Calculated properties

r2SCAN meta-GGA predicts that orthorhombic Sn3Si2 [Imm2, #44] (+1% uniaxial deformation along [010], cell otherwise fixed) (remark: without LO-TO splitting) has a top zone-centre optical mode of 382 cm^-1.
PET-OMat-S (machine-learned potential) gives η-AuSn4 [Ccce, #68] (+1.6% uniaxial deformation along [001], cell otherwise fixed) (remark: without LO-TO splitting) a top zone-centre optical mode of 123 cm^-1.
PET-MAD-S 1.6 (machine-learned potential) gives trigonal Cd3HgSTe3 [P3m1, #156] (-1% uniaxial strain parallel to [11-20]) (remark: without LO-TO splitting) a top zone-centre optical mode of 262 cm^-1.
DFT (PBEsol) predicts that chalcopyrite beryllium silicon nitride (remark: without LO-TO splitting) has a top zone-centre optical mode of 880 cm^-1.
r2SCAN meta-GGA gives trigonal CaInP [P3m1, #156] (remark: without LO-TO splitting) a top zone-centre optical mode of 254 cm^-1.
HSE06 hybrid DFT gives B19 MoRh (strained +1.5% in shear between [100] and [001]) (remark: without LO-TO splitting) a top zone-centre optical mode of 236 cm^-1.
r2SCAN meta-GGA predicts that monoclinic SrCaN4 [C2, #5] (+2% uniaxial deformation along [010], cell otherwise fixed) (remark: without LO-TO splitting) has a top zone-centre optical mode of 1594 cm^-1.
PET-OMAD-S (machine-learned potential) predicts that hexagonal RbKNaSb [P6_3mc, #186] (remark: without LO-TO splitting) has a top zone-centre optical mode of 148 cm^-1.
DFT (PBEsol) predicts that hexagonal BaAgSn [P6_3/mmc, #194] (remark: without LO-TO splitting) has a top zone-centre optical mode of 159 cm^-1.
SevenNet-l3i5 (machine-learned potential) predicts that rhombohedral CdGeIn4O8 [R3m, #160] (remark: without LO-TO splitting) has a top zone-centre optical mode of 560 cm^-1.
PET-OMat-S (machine-learned potential) predicts that hcp metallic silver (strained +4.5% in shear between [0001] and [11-20]) (remark: without LO-TO splitting) has a top zone-centre optical mode of 161 cm^-1.
GFN1-xTB (tight binding) gives orthorhombic Ga3AlPAs3 [Amm2, #38] (under biaxial strain of +1.5% in the (001) plane) (remark: without LO-TO splitting) a top zone-centre optical mode of 316 cm^-1.